scalar-relativistic r2SCAN run on an isolated pair of neutral Ni and Zr atoms, lowest electronic state found, relative to the separate atoms (remark: not checked against measurements) finished: interaction potential at an internuclear distance of 0.6 Å = 994.6 eV, interaction potential at an internuclear distance of 0.7 Å = 537.8 eV, interaction potential at an internuclear distance of 0.8 Å = 298.8 eV
r2SCAN+rVV10 run on metal-ferroelectric-metal stack of (001)-oriented Pca2_1 Hf₀.₅Zr₀.₅O₂ and Ta(001) electrodes at zero bias, 8 cation planes thick, ordered alloy, bcc Ta strained to fit the film, abrupt single-domain model, polarization counted from cubic fluorite, at the interface that the polarization points toward (remark: not checked against measurements; the film reconstructed here) finished: distance between the film's outermost cation plane and the first electrode plane = 2.51 Å, buckling of the interfacial electrode plane = 0.40 Å, electrode Bader charge (half nearest the interface) = 2.54 e/nm², mean Bader charge on the outermost oxygen atoms of the film = -1.37 e, maximum vertical offset Δz of the film's O from its outermost cations (positive toward the electrode) = 1.07 Å
ωB97X-D3(BJ) run on gaseous As(SH)⁻, doublet, anion of: (sulfanyl)arsenic finished: harmonic vibrational wavenumber (mode 1 of 3, in increasing order) = 367 cm^-1, harmonic vibrational wavenumber (mode 2 of 3, in increasing order) = 752 cm^-1, harmonic vibrational wavenumber (mode 3 of 3, in increasing order) = 2649 cm^-1
ωB97M-V//ωB97X-D3(BJ) run on gas-phase dissociation HfCl3(OSiMe3)⁺ → HfCl2(OSiMe3)⁺ (rearranged) + Cl (remark: not checked against measurements) finished: 0 K dissociation energy = 2.21 eV
RPBE on rescaled r2SCAN geometries run on CoAl intermetallic in Pm3̄m, no. 221, Bᵢ diffusion (remark: not checked against measurements; run without spin, though r2SCAN would give the crystal moments) finished: classical energy barrier to three-dimensional migration (no ZPE) = 0.64 eV, ZPE-corrected 3D migration barrier (ZPE from r2SCAN) = 0.59 eV
r2SCAN+rVV10 run on (101) surface of α-cristobalite SiO₂ with a single-silanol density of 4.9 nm⁻², C atom (in C6H16HfN2; bonded to 3 H and C; one of 2 alike) of the adsorbed product of the step O-H* + O-Hf(NEtMe)3* → (O)2Hf(NEtMe)2* + HNEtMe (earlier: Hf(NEtMe)4 binds at O-H and loses NEtMe as HNEtMe), coverage 0.61 per nm² (remark: the product may have lower forms) finished: d(C–H) = 1.09 Å, carbon–carbon bond length = 1.52 Å, height z (z = 0 at the top heavy atom of the adsorbate-free surface) = 1.6 Å
r2SCAN+rVV10 with HSE06 band edges run on In₃AlAs₄ (indium aluminum arsenide) in P4̄3m, no. 215, C interstitial defect, an ordered alloy (remark: a lower state may be missing) finished: zero-phonon line (ZPL) for hole capture at q = 0 = 0.63 eV, Franck-Condon shift d_FC for capture of a hole by a center of charge 0 = 0.42 eV
LAK on r2SCAN geometries run on amorphous phase of In-Ga-Zn-O with 2:1:3 cation stoichiometry, 24 In atoms, defect-free, quenched sample 1 (remark: such values missed their lab check, which had only other elements; a learned potential made the glass) finished: absolute indium-115 quadrupolar coupling C_Q averaged over all indium atoms = 195 MHz, magnitude of the ¹¹⁵In quadrupole coupling constant C_Q averaged over the 5 atoms with 5 O nearest neighbors = 218 MHz, magnitude of the ¹¹⁵In quadrupole coupling constant C_Q averaged over the 18 atoms with 6 O nearest neighbors = 189 MHz
r2SCAN meta-GGA run on amorphous phase of In-Ga-Zn-O with 1:3:2 cation stoichiometry, H atom (neighbours Ga at 1.65 Å (which has 3 O), Ga at 1.85 Å (3 O); nearest O at 2.70 and 2.74 Å) at an O vacancy holding one H (charge +1; as H on metal; the missing O was bonded to 3 Ga; nearest metals Ga at 1.7 Å, Ga at 2.0 Å, Ga at 2.2 Å, Ga at 3.5 Å and Ga at 3.5 Å) (remark: such values missed their lab check, which had only other elements; a learned potential made the glass) finished: electric quadrupole coupling constant C_Q of the ²H nucleus = 0.061 MHz, EFG asymmetry parameter η = 0.42
binary-encounter-Bethe (BEB) theory on Hartree-Fock orbitals with an ωB97M-V threshold run on gaseous HfHF, name: fluorohydridohafnium (remark: not checked against measurements; Hartree-Fock's electronic state may differ from DFT's; spin-contaminated) finished: Maxwell-averaged electron ionisation rate coefficient ⟨σv⟩ at T_e = 2 eV = 8.9e-16 m³/s, Maxwell-averaged electron ionisation rate coefficient ⟨σv⟩ at T_e = 3 eV = 4.3e-15 m³/s, Maxwell-averaged electron ionisation rate coefficient ⟨σv⟩ at T_e = 5 eV = 1.8e-14 m³/s, Maxwell-averaged electron ionisation rate coefficient ⟨σv⟩ at T_e = 10 eV = 6.4e-14 m³/s
harmonic transition-state theory on optB88-vdW//rev-vdW-DF2 run on the reaction Ir(CH2CHCH2)2* → Ir(CH2CHCH2)(CH2CHCH)* + H* on Ir(111) (remark: the same calculation in rev-vdW-DF2 missed its lab check on barriers; the barrier may be far too high, as the path may not begin at the reactant's lowest pose) finished: lg(k_fwd/s⁻¹) at 200 °C = 6.1, lg(k_fwd/s⁻¹) at 300 °C = 7.3, lg(k_fwd/s⁻¹) at 400 °C = 8.2, common logarithm of the rate constant of the back reaction in s⁻¹ per site, at 300 °C and unit coverages = 3.8
DFT (PBEsol) run on perovskite-phase PbTiO₃, (001) film at -3% biaxial strain, space group P4mm, pseudocubic axes a ≤ b, single domain at 0 K and fixed strain (remark: the same calculation in r2SCAN+rVV10 missed its lab check; functionals give different forms of the perovskite cell; the cell is polar, so this may be a frozen ferroelectric's response) finished: out-of-plane dielectric constant between fields of ±1 MV/cm = 23.4, out-of-plane polarization change ΔP_⊥ under a field of 1 MV/cm applied in the stiffer sense = 1.96 μC/cm2, out-of-plane energy storage density at 1 MV/cm (stiffer polarity) = 0.96 J/cm³
PBE0-D3(BJ) run on gaseous Rh(EtCp)(chd), chd: 1,3-cyclohexadiene finished: total dipole moment = 0.51 D, HOMO level = -5.54 eV, calculated HOMO/LUMO gap, ΔE_H-L = 5.30 eV, zero point energy = 698.4 kJ/mol, molar entropy under standard conditions of pressure, 298 K = 473 J/(mol K), harmonic ν̃ of the most intense IR band = 3025 cm^-1
PW6B95-D3(BJ)//ωB97X-D3(BJ) run on reactant complex of the gas-phase abstraction Ni(dmap)2 + H → Ni(CH3N(CH3)CHCH(CH3)O)(dmap) + H2, doublet; dmap: 1-dimethylamino-2-propoxide (remark: not checked against measurements) finished: ΔH_298 with respect to the isolated reactants = -79.6 kJ/mol
DFT (PBEsol) run on W in Im3̄m, no. 229, helium interstitial at a screw dislocation with Burgers vector b = 1/2⟨111⟩, Burgers vector 1/2⟨111⟩, line along ⟨111⟩, one defect per 8.2 Å of line finished: bulk value of the shortest He bond length = 1.88 Å, net charge on the helium atom from Löwdin population analysis, in the bulk = 0.25 e
binary-encounter-Bethe (BEB) theory on Hartree-Fock orbitals with an ωB97M-V threshold run on gaseous Si(CH2SiMe3)(OMe)3, name: trimethoxy(trimethylsilylmethyl)silane (remark: not checked against measurements) finished: peak value of the total electron ionisation cross-section Q_ion = 29.2 Å², peak position of the electron-impact ionization cross section = 78 eV